Al3Sc (Pm-3m), randomly placed Ti atoms on Sc sites, 2.9 per 100 lattice sites, or 12% of the Sc sites by DFT (PBEsol) -> root mean square deviation (RMSD) of atomic positions from the lattice sites 0.03 angstrom, maximum principal strain relative to the perfect crystal at equal volume, in any cell, ±2 percentage points 0.1 %
gas-phase protolysis Ti(NH2)2CpCl + NH3 → Ti(NH2)3Cp + HCl by transition-state theory with Eckart tunneling on ωB97M-V//ωB97X-D3(BJ) (remark: this method missed its lab check on rates; a lower saddle may exist) -> log10 P_rxn (per collision, T = 100 °C, high-pressure limit) -16.7, log10 P_rxn (per collision, T = 200 °C, high-pressure limit) -13.9, log10 P_rxn (per collision, T = 300 °C, high-pressure limit) -12.0, log10 P_rxn (per collision, T = 400 °C, high-pressure limit) -10.7
hydroxylated anatase TiO₂ (001) facet with 4.7 singly coordinated OH groups per nm², N atom (bonded to 2 C and Hf, and to Ti of the surface; one of 2 alike) of intact adsorbed Hf(NMe2)4, θ = 0.78 nm⁻² by PBEsol ΔSCF on r2SCAN+rVV10 geometries (remark: not checked against measurements; the real surface's full reconstruction is left out; at best metastable, as a reacted form is lower) -> shift of the nitrogen 1s binding energy from that of nitrogen bonded to 2 C and one Hf in tetrakis(dimethylamino)hafnium vapour 0.32 eV
Rh(111) (clean), band of the umbrella of CH3 bonded to N (2 modes per cell) at the reacting site before the step NMe2* + H* → HNMe2 (earlier: HNMe2 dissociates at a bond to H), simulation cell of 1.0 nm² by r2SCAN+rVV10 (remark: such values missed their lab check in r2SCAN+rVV10) -> intensity-weighted average harmonic wavenumber 1436 cm-1, harmonic wavenumber after deuteration (H → D) 1058 cm-1